With transition-state theory on HSE06-D3(BJ)//r2SCAN+rVV10, we obtain for the reaction O-H* + GaCl3 → O-GaCl2* + HCl at a full inhibitor layer of aniline (bound by aniline + OH* → C6H6N* + H2O; 4.2 per nm²) on a-HfO2 with an OH site density of 6.7 sites/nm² (1.19 nm² supercell, gas pressure 10 Pa) (remark: not checked against measurements; one patch of a glass that a learned potential made; with estimated vibrations) a log10 of the rate constant of the reaction from the adsorbed state in s⁻¹ (250 °C) of -3.3.